Ru(0001) clean surface, reaction SiMe3* → SiMe2* + Me* (further dissociation; following SiMe3(NMe2) → SiMe3* + NMe2*; the grafted Si is bonded to three Ru of the surface), 1.01 nm² cell | r²SCAN+rVV10 | Bader charge on the reacting Ru atom in the transition state: -0.04 e | Bader charge on the reacting Si atom in the transition state: 2.00 e | Bader charge on the reacting C atom in the transition state: -0.48 e